First-principles data

r2SCAN run on Ba2Zn(BO3)2 (space group R-3m) finished: occupation n_5p per Ba atom = 5.9, DOS-weighted average of E − E_VBM over occupied Ba 5p states = -10.59 eV, occupation n_3d per Zn atom = 10, DOS-weighted average of E − E_VBM over occupied Zn 3d states = -4.24 eV, occupation n_2p per B atom = 1.1, DOS-weighted average of E − E_VBM over occupied B 2p states = -4.15 eV
r2SCAN run on K2PbO2 (space group P-1) finished: occupation n_3p per K atom = 5.9, DOS-weighted average of E − E_VBM over occupied K 3p states = -12.95 eV, occupation n_6s per Pb atom = 1.5, DOS-weighted average of E − E_VBM over occupied Pb 6s states = -6.44 eV, occupation n_6p per Pb atom = 1.4, DOS-weighted average of E − E_VBM over occupied Pb 6p states = -2.03 eV
r2SCAN run on Sc2Ga3Sn3 (space group Pmmm) finished: occupation n_5s per Sn atom = 1.4, centre of gravity of the occupied Sn 5s states with respect to the Fermi energy = -7.40 eV, occupation n_5p per Sn atom = 2.6, centre of gravity of the occupied Sn 5p states with respect to the Fermi energy = -3.68 eV
r2SCAN run on Ag14AuTe (space group Amm2) finished: occupation n_4d per Ag atom = 9.9, centre of gravity of the occupied Ag 4d states with respect to the Fermi energy = -4.75 eV, occupation n_5d per Au atom = 9.7, centre of gravity of the occupied Au 5d states with respect to the Fermi energy = -4.54 eV, occupation n_5s per Te atom = 1.9, centre of gravity of the occupied Te 5s states with respect to the Fermi energy = -12.14 eV
r2SCAN run on CoIr5 (space group C2/m) finished: occupation n_3d per Co atom = 7.6, centre of gravity of the occupied Co 3d states with respect to the Fermi energy = -2.66 eV, occupation n_5d per Ir atom = 7.9, centre of gravity of the occupied Ir 5d states with respect to the Fermi energy = -3.88 eV
r2SCAN run on HfZr5Rh6 (space group C2/m) finished: occupation n_5d per Hf atom = 2.9, centre of gravity of the occupied Hf 5d states with respect to the Fermi energy = -3.15 eV, occupation n_4d per Zr atom = 2.9, centre of gravity of the occupied Zr 4d states with respect to the Fermi energy = -2.59 eV, occupation n_4d per Rh atom = 8.3, centre of gravity of the occupied Rh 4d states with respect to the Fermi energy = -3.09 eV
r²SCAN+rVV10 run on LaFeP (space group P4/nmm) finished: occupation n_3p per P atom = 3.6, centre of gravity of the occupied P 3p states with respect to the Fermi energy = -4.28 eV
r2SCAN run on Co2Ni9Ga (space group P4/mmm) finished: occupation n_3d per Co atom = 7.7, centre of gravity of the occupied Co 3d states with respect to the Fermi energy = -3.06 eV, occupation n_3d per Ni atom = 8.8, centre of gravity of the occupied Ni 3d states with respect to the Fermi energy = -2.36 eV, occupation n_4s per Ga atom = 1.3, centre of gravity of the occupied Ga 4s states with respect to the Fermi energy = -7.71 eV
r²SCAN+U+rVV10 run on V2(OH)2BrCl (space group P3m1) finished: occupation n_4p per Br atom = 5.5, DOS-weighted average of E − E_VBM over occupied Br 4p states = -3.92 eV, occupation n_3p per Cl atom = 5.5, DOS-weighted average of E − E_VBM over occupied Cl 3p states = -4.67 eV
r2SCAN run on NaLi2BP2O8 (space group P-1) finished: occupation n_2p per B atom = 1.1, DOS-weighted average of E − E_VBM over occupied B 2p states = -6.56 eV, occupation n_3p per P atom = 1.1, DOS-weighted average of E − E_VBM over occupied P 3p states = -5.07 eV, occupation n_2p per O atom = 5.1, DOS-weighted average of E − E_VBM over occupied O 2p states = -2.67 eV
r2SCAN run on LaIr (space group Pnma) finished: occupation n_5d per La atom = 2.1, centre of gravity of the occupied La 5d states with respect to the Fermi energy = -2.24 eV, occupation n_4f per La atom = 0.2, centre of gravity of the occupied La 4f states with respect to the Fermi energy = -1.49 eV, occupation n_5d per Ir atom = 8.1, centre of gravity of the occupied Ir 5d states with respect to the Fermi energy = -1.95 eV
r²SCAN+U+rVV10 run on Rb2CuVCl6 (space group P-3m1) finished: occupation n_4p per Rb atom = 6.0, DOS-weighted average of E − E_VBM over occupied Rb 4p states = -10.64 eV, occupation n_3d per Cu atom = 9.8, DOS-weighted average of E − E_VBM over occupied Cu 3d states = -0.95 eV, occupation n_3d per V atom = 3.4, DOS-weighted average of E − E_VBM over occupied V 3d states = -2.88 eV
r²SCAN+rVV10 run on AuSeO4 (space group P-1) finished: occupation n_5d per Au atom = 9.1, DOS-weighted average of E − E_VBM over occupied Au 5d states = -3.12 eV, occupation n_4p per Se atom = 1.5, DOS-weighted average of E − E_VBM over occupied Se 4p states = -7.35 eV, occupation n_2p per O atom = 4.7, DOS-weighted average of E − E_VBM over occupied O 2p states = -4.50 eV
r²SCAN+rVV10 run on RbTlGe2Cl6 (space group C2/c) finished: occupation n_4p per Rb atom = 6.0, DOS-weighted average of E − E_VBM over occupied Rb 4p states = -9.04 eV, occupation n_6s per Tl atom = 1.9, DOS-weighted average of E − E_VBM over occupied Tl 6s states = -3.42 eV, occupation n_6p per Tl atom = 0.7, occupation n_4s per Ge atom = 1.8
r2SCAN run on W2RhIr9 (space group P4/mmm) finished: occupation n_5d per W atom = 4.8, centre of gravity of the occupied W 5d states with respect to the Fermi energy = -4.09 eV, occupation n_4d per Rh atom = 8.2, centre of gravity of the occupied Rh 4d states with respect to the Fermi energy = -2.89 eV, occupation n_5d per Ir atom = 7.8, centre of gravity of the occupied Ir 5d states with respect to the Fermi energy = -3.90 eV
r²SCAN+U run on Cr4Si2O7Br2 (space group Pc) finished: occupation n_3d per Cr atom = 4.4, DOS-weighted average of E − E_VBM over occupied Cr 3d states = -1.82 eV, occupation n_3p per Si atom = 0.9, DOS-weighted average of E − E_VBM over occupied Si 3p states = -6.98 eV, occupation n_2p per O atom = 5.1, DOS-weighted average of E − E_VBM over occupied O 2p states = -5.50 eV
r2SCAN run on BaMn2Al9 (space group P6/mmm) finished: occupation n_5p per Ba atom = 5.9, centre of gravity of the occupied Ba 5p states with respect to the Fermi energy = -13.84 eV, occupation n_3d per Mn atom = 6.1, centre of gravity of the occupied Mn 3d states with respect to the Fermi energy = -2.01 eV, occupation n_3p per Al atom = 2.2, centre of gravity of the occupied Al 3p states with respect to the Fermi energy = -3.28 eV
r²SCAN+rVV10 run on C17H13Cl2NO4 (space group P-1) finished: occupation n_2p per N atom = 3.6, DOS-weighted average of E − E_VBM over occupied N 2p states = -4.09 eV, occupation n_3p per Cl atom = 5.1, DOS-weighted average of E − E_VBM over occupied Cl 3p states = -3.31 eV
r2SCAN run on Rb2YTe3O12 (space group R-3m) finished: occupation n_5p per Te atom = 1.2, centre of gravity of the occupied Te 5p states with respect to the Fermi energy = -5.53 eV, occupation n_2p per O atom = 5.0, centre of gravity of the occupied O 2p states with respect to the Fermi energy = -2.17 eV
r²SCAN+rVV10 run on CsAgCu2I4 (space group I222) finished: occupation n_5p per I atom = 5.5, DOS-weighted average of E − E_VBM over occupied I 5p states = -2.52 eV
r²SCAN+U run on K2NaPuBr6 (space group P21/c) finished: occupation n_3p per K atom = 6.0, DOS-weighted average of E − E_VBM over occupied K 3p states = -12.76 eV, occupation n_6d per Pu atom = 1.9, occupation n_5f per Pu atom = 5.2, DOS-weighted average of E − E_VBM over occupied Pu 5f states = -0.56 eV, occupation n_4p per Br atom = 5.5
r2SCAN run on ScGa4 (space group Imma) finished: occupation n_3d per Sc atom = 2.0, centre of gravity of the occupied Sc 3d states with respect to the Fermi energy = -2.29 eV, occupation n_4s per Ga atom = 1.1, centre of gravity of the occupied Ga 4s states with respect to the Fermi energy = -6.35 eV, occupation n_4p per Ga atom = 2.1, centre of gravity of the occupied Ga 4p states with respect to the Fermi energy = -4.17 eV
r²SCAN+rVV10 run on BaSrPd2As2 (space group P-3m1) finished: occupation n_4p per As atom = 4.2, centre of gravity of the occupied As 4p states with respect to the Fermi energy = -2.35 eV
r²SCAN+rVV10 run on C19H18O (space group C2) finished: occupation n_2p per C atom = 2.9, DOS-weighted average of E − E_VBM over occupied C 2p states = -4.43 eV, occupation n_1s per H atom = 0.7, DOS-weighted average of E − E_VBM over occupied H 1s states = -5.13 eV, occupation n_2p per O atom = 4.6, DOS-weighted average of E − E_VBM over occupied O 2p states = -2.91 eV
r2SCAN run on SrYIrO6 (space group P-31c) finished: occupation n_4d per Y atom = 1.1, centre of gravity of the occupied Y 4d states with respect to the Fermi energy = -3.23 eV, occupation n_5d per Ir atom = 5.8, centre of gravity of the occupied Ir 5d states with respect to the Fermi energy = -5.80 eV, occupation n_2p per O atom = 4.9, centre of gravity of the occupied O 2p states with respect to the Fermi energy = -2.67 eV
r²SCAN+U run on KPuV2O8 (space group C2/m) finished: occupation n_3p per K atom = 6.0, DOS-weighted average of E − E_VBM over occupied K 3p states = -11.04 eV, occupation n_6d per Pu atom = 1.5, DOS-weighted average of E − E_VBM over occupied Pu 6d states = -3.35 eV, occupation n_5f per Pu atom = 4.6, DOS-weighted average of E − E_VBM over occupied Pu 5f states = -1.92 eV
r2SCAN run on Li2LaNpO2Se2 (space group P4mm) finished: occupation n_5f per Np atom = 4.2, DOS-weighted average of E − E_VBM over occupied Np 5f states = -0.26 eV, occupation n_2p per O atom = 4.7, DOS-weighted average of E − E_VBM over occupied O 2p states = -4.70 eV, occupation n_4p per Se atom = 5.0, DOS-weighted average of E − E_VBM over occupied Se 4p states = -3.26 eV
r2SCAN run on Ni4Pd2Pt (space group Cmmm) finished: occupation n_3d per Ni atom = 8.8, centre of gravity of the occupied Ni 3d states with respect to the Fermi energy = -2.11 eV, occupation n_4d per Pd atom = 9.3, centre of gravity of the occupied Pd 4d states with respect to the Fermi energy = -2.83 eV, occupation n_5d per Pt atom = 9.0, centre of gravity of the occupied Pt 5d states with respect to the Fermi energy = -3.67 eV
r²SCAN+rVV10 run on C7H4Ag2O6S (space group C2/c) finished: occupation n_4d per Ag atom = 9.9, DOS-weighted average of E − E_VBM over occupied Ag 4d states = -1.84 eV, occupation n_1s per H atom = 0.6, DOS-weighted average of E − E_VBM over occupied H 1s states = -6.37 eV, occupation n_2p per C atom = 2.6, DOS-weighted average of E − E_VBM over occupied C 2p states = -5.01 eV
r2SCAN run on ZrRu3Ga2 (space group P-3m1) finished: occupation n_4p per Ga atom = 2.1, centre of gravity of the occupied Ga 4p states with respect to the Fermi energy = -3.31 eV
r2SCAN run on Rh3Al4 (space group R-3m) finished: occupation n_4d per Rh atom = 8.5, centre of gravity of the occupied Rh 4d states with respect to the Fermi energy = -2.88 eV, occupation n_3p per Al atom = 2.0, centre of gravity of the occupied Al 3p states with respect to the Fermi energy = -3.75 eV
r2SCAN run on PtGeSi (space group P21/c) finished: occupation n_3p per Si atom = 2.5, centre of gravity of the occupied Si 3p states with respect to the Fermi energy = -3.76 eV